DFT results

| Formula | Space group | Case | Method | Remark | Result |
|---|---|---|---|---|---|
| amorphous InGaO_x (In/Ga = 1/2) | - | O atom (neighbours Ga at 1.80 Å (which has 4 O), Ga at 1.92 Å (4 O), In at 2.22 Å (6 O); 3.12 Å from the defect) at an O vacancy (charge 0; the missing O was bonded to 3 Ga; nearest metals Ga at 1.5 Å, Ga at 1.6 Å, Ga at 2.6 Å, In at 3.1 Å and Ga at 3.4 Å), 1 eV broadening, energy scale calibrated to ZnO's measured peak | r2SCAN with a full core hole | not checked against measurements; a learned potential made the glass | peak cross-section of the O K-edge absorption (1st of 4 peaks) 1.22 Mb; peak cross-section of the O K-edge absorption (2nd of 4 peaks) 0.70 Mb; peak cross-section of the O K-edge absorption (3rd of 4 peaks) 0.85 Mb; peak cross-section of the O K-edge absorption (4th of 4 peaks) 0.46 Mb |
| rocksalt tantalum carbide | #225 | point defect Fe_Ta | DFT (PBEsol) | not checked against measurements | change in formation energy at a hydrostatic volume change of -1.5% -88 meV; change in formation energy at a hydrostatic volume change of +1.5% 75 meV; change in formation energy at +2% biaxial strain in the (001) plane 107 meV; change in formation energy at -1% strain under uniaxial stress along [100] -51 meV; change in formation energy at +1% strain under uniaxial stress along [100] 27 meV |
| α-alumina | #167 | point defect Na_Al, net spin 1 μB at charge -1 and 0 μB at charge -2 | HISS | such values missed their lab check | emission width at 0 K (electron capture at charge -1) 0.86 eV |
| fcc nickel | - | Ni-vacancy-assisted migration of Ni-site Zr, path: the lowest for long-range travel | RPBE | this method missed its lab check | lowest principal value of the saddle's elastic dipole less the ground state's orientation average (positive if it expands the crystal) -2.3 eV; middle principal value of the saddle's elastic dipole less the ground state's orientation average (positive if it expands the crystal) 2.4 eV; highest principal value of the saddle's elastic dipole less the ground state's orientation average (positive if it expands the crystal) 8.4 eV |
| amorphous indium gallium zinc oxide with an atomic ratio of In:Ga:Zn = 2:1:3 | - | O atom (bonded to 1 In and 2 Ga; to 2 In and 2 Ga without the defect; 2.50 Å from the defect) at an O vacancy holding one H (charge -1; as H on metal; the missing O was bonded to 1 In and 3 Zn; nearest metals In at 1.6 Å, Zn at 2.0 Å, Zn at 2.0 Å, Zn at 2.2 Å and Zn at 3.1 Å) | DFT (r2SCAN) | such values missed their lab check; a learned potential made the glass; it may ionize in a larger cell; metals trap two of the electrons, and in HSE06 such forms are almost never as stable as charge +1; the sign means little, as η is near 1 | quadrupole coupling C_Q of ¹⁷O -4.24 MHz; field-gradient asymmetry η 0.96 |
| the reactant complex of the gas-phase ligand exchange Rh(EtCp)(cod) + AlCl3 → Rh(cod)Cl + Al(EtCp)Cl2 | - | singlet; cod: 1,5-cyclooctadiene | ωB97X-D3(BJ) | - | entropy at 298 K and 1 bar relative to the separated reactants -174.4 J/(mol K); total Hirshfeld charge on the first reactant's atoms 0.39 e |
| overall reaction 5 Mo(CO)6(g) + 3 SiH3N(CH3)2(g) → Mo5Si3(s) + 3 CH3NCH2(g) + 30 CO(g) + 6 H2(g) | - | - | RPBE//rev-vdW-DF2 | this method missed its lab check, putting depositions too far uphill | electronic reaction energy 23.22 eV; reaction free energy with each gas at 1 bar (200 °C) 0.35 eV; reaction free energy with each gas at 1 bar (300 °C) -3.93 eV; reaction free energy with each gas at 1 bar (400 °C) -8.16 eV |
| diffusion of the Si vacancy along the (103)[010] symmetric tilt grain boundary in C11b WSi2 | - | - | RPBE | not checked against measurements | migration barrier in the easiest direction minus the bulk's, plus the segregation energy -0.59 eV |